HSE06 hybrid DFT run on La8Sc7RhO24 [P-1, triclinic] finished: density = 6.06 g/cm³, energy above competing phases = 1 meV/atom
r2SCAN meta-GGA run on Sc2Ir5AlB2 [P4/mbm, tetragonal] finished: shear modulus = 140 GPa, Young's modulus = 354 GPa